| formula | space group | system | functional | remark | result |
|---|---|---|---|---|---|
| Po3P2 | R-3m | - | N12 | doubtful: it includes the strain energy of another functional's geometry | ΔE_f 0.29 eV atom⁻¹ |
| Ni2Co7 | Immm | -1% biaxial strain in the (100) plane | DFT-r2SCAN | - | electronic density of states near the Fermi level (within about 0.2 eV) 0.812 states/eV per atom; near-E_F spin polarization -68.62 %; maximum local spin moment 1.958 μ_B; elastic strain energy 3.008 meV/atom; average in-plane stress (tensile positive) -4.619 GPa |